compound	space group	system	method	remark	result
InB3N3P	#38	at 6 GPa	HSE06 hybrid DFT	-	calculated bandgap 0.00 eV
niobium vanadium silicide (Nb2V2Si3)	#12	-	HSE06 hybrid DFT	without LO-TO splitting	top zone-centre optical mode 463 cm⁻¹
aluminum nickel sulfide (Al3NiS6)	#148	-	r2SCAN meta-GGA	-	mass density 3.209 g/cc; mean nearest-neighbour distance 2.376 angstrom; lattice parameter along the a axis 5.999 angstrom; lattice constant c 16.54 angstrom; ⟨d⟩ from the Al site to its 6 NNs 2.403 angstrom
cobalt germanide (Co5Ge3)	#65	-	PET-OMat-S (machine-learned potential)	without LO-TO splitting	top zone-centre optical mode 325 cm⁻¹
intermetallic NbNi8	#139	-	SevenNet-0 (machine-learned potential)	-	cell volume per atom 11.4 Å³/atom
Pb4CdS4Se	#160	-	HSE06 hybrid DFT	-	enthalpy of formation -0.56 eV/atom
cobalt zinc boride (Co3Zn2B2)	#65	spins ferromagnetic	DFT (PBEsol)	-	density of electronic states g(E) within roughly 0.4 eV on either side of the Fermi level 0.754 states/eV per atom; spin polarization near EF -30.07 %; largest local magnetic moment (spin contribution) 0.851 Bohr magnetons
CBr3F	#62	at 6 GPa	HSE06+D3(BJ)	-	calculated minimum direct band gap 4.637 eV
intermetallic Hf2ReCo3	#194	-	PET-OMat-S (machine-learned potential)	-	Voigt–Reuss–Hill shear modulus 73.07 GPa; Hill Young's modulus EH 195.5 GPa; single-crystal elastic constant C11 318.4 GPa; single-crystal elastic constant C12 131.3 GPa; single-crystal elastic constant C13 149.6 GPa; single-crystal elastic constant C33 309.1 GPa
intermetallic CoPdNi3	#44	+2.4% uniaxial strain along [001]	EAM (force field)	-	cell volume per atom 11.9 Å³/atom
La4PTe2O	#10	-	BEEF-vdW	-	density of electronic states g(E) within roughly 0.2 eV on either side of the Fermi level 0.497 states/eV per atom
intermetallic PtRhCo8	#83	+2% biaxial strain in the (001) plane	r2SCAN meta-GGA	-	cell volume per atom 11.9 Å³/atom
CuFeBr2I2	#1	-1% biaxial strain in the (010) plane	PET-OMat-S (machine-learned potential)	-	cell volume per atom 35.4 Å³/atom
intermetallic Ce2Pt4ZnSn3	#115	-	PBEsol+SOC	-	calculated bandgap 0.00 eV
tin cobalt nitride (Sn2CoN2)	#139	-	PBEsol+DMFT	-	long-time d-shell moment in the paramagnet (maximum over sites) 1.252 Bohr magnetons; largest instantaneous d-shell magnetic moment 1.725 Bohr magnetons; quasiparticle mass enhancement 1/Z 2.661
Li2PbPH	#63	-	HSE06 hybrid DFT	-	density of electronic states g(E) within roughly 0.2 eV on either side of the Fermi level 0.050 states/eV per atom